First-principles data

Calculations on MgCuZn₃ (space group R3̄m, no. 166) with DFT (r2SCAN) yield a total magnetic moment per atom of 0.00 μ_B/atom.
With r2SCAN+U+rVV10, we obtain for Tl3FeI5 (space group P21/m) (remark: the magnetic order is undecided) a total magnetic moment per atom of 0.15 μ_B/atom.
With r2SCAN+rVV10, we obtain for V₄SiAs₄ (space group P2₁/m, no. 11) a total magnetic moment per atom of 0.00 μ_B/atom.
Calculations on Gd₂Zn₂O₅ (space group P2/m, no. 10) with DFT (r2SCAN) (remark: the magnetic order is undecided) yield a total magnetic moment per atom of 0.52 μ_B/atom.
Calculations on Sn₂VO₆ (space group P2₁, no. 4) with r2SCAN+U+rVV10 yield a total magnetic moment per atom of 0.00 μ_B/atom.
With hybrid DFT (HSE06), we obtain for Tl2NiF6 (space group P42/mmc) a total magnetic moment per atom of 0.00 μ_B/atom.
With DFT (r2SCAN), we obtain for NdCo₂Ge₂ (space group I4/mmm, no. 139) (remark: 4f moments left out) a total magnetic moment per atom of 0.00 μ_B/atom.
Calculations on MoAgAsS (space group P-3m1) with r2SCAN+rVV10 yield a total magnetic moment per atom of 0.00 μ_B/atom.
With r2SCAN+U+rVV10, we obtain for Cr(BF₄)₂ (space group P4₂/m, no. 84) a total magnetic moment per atom of 0.00 μ_B/atom.
Calculations on Tb₆CrTe₂ (space group P6̄2m, no. 189) with DFT (r2SCAN) (remark: 4f moments left out) yield a total magnetic moment per atom of 0.10 μ_B/atom.
Calculations on VF₂ (vanadium difluoride) (space group P4₂/mnm, no. 136) with r2SCAN+U+rVV10 yield a total magnetic moment per atom of 0.00 μ_B/atom.
With r2SCAN+U+rVV10, we obtain for Nb2VO7 (space group P4/mmm) a total magnetic moment per atom of 0.00 μ_B/atom.
Calculations on MoGe₃P₅ (space group P6₃/mmc, no. 194) with DFT (r2SCAN) yield a total magnetic moment per atom of 0.00 μ_B/atom.
With r2SCAN+rVV10, we obtain for Co₂IrBi (space group C2/m, no. 12) (remark: the magnetic order is undecided) a total magnetic moment per atom of 1.06 μ_B/atom.
Calculations on Ag2SiO3(O2) (space group I41/a) with DFT (r2SCAN) yield a total magnetic moment per atom of 0.00 μ_B/atom.
With r2SCAN+rVV10, we obtain for GaHfF₇ (space group P1̄, no. 2) a total magnetic moment per atom of 0.00 μ_B/atom.